compound & symmetry & case & theory & remark & result \\
\hline
beta-NOTa & P2_1/c & -2% equibiaxial strain in (001) & r2SCAN meta-GGA & - & maximum first-shell bond length around tantalum 2.181 Å; lattice strain perpendicular to the (001) planes 1.552 % \\
trigonal GeSn & P-3m1 & +1.6% equibiaxial strain in (0001) & r2SCAN meta-GGA & - & a 4.381 Å; c lattice constant 7.156 Å; volumetric mass density 5.343 g/cm3; average nearest-neighbor distance 2.645 Å; d_min(Sn–first shell) 2.664 Å; maximum first-shell bond length around tin 2.767 Å \\
tetragonal CsHgLiSe2 & I-4m2 & - & GGA-PBEsol & - & average electron effective mass 0.14 m_0 \\
trigonal Hf2N & P-3m1 & - & optPBE-vdW & - & average volume per atom 15.7 Å^3/atom \\
cubic AgCl6Cs2Ir & Fm-3m & - & vdW-DF3-opt2 & - & average volume per atom 25.9 Å^3/atom \\
cubic AuMg2Ni & Fm-3m & - & DFT-LDA & - & average volume per atom 14.9 Å^3/atom \\
monoclinic HLuOSe & P2_1/m & - & r2SCAN+D3(BJ) & doubtful & reciprocal of the direction-averaged inverse hole effective mass 0.764 m_0 \\
LiSrSb & P63/mmc & - & GGA-PBEsol & - & absorption index k at 193 nm 1.847 \\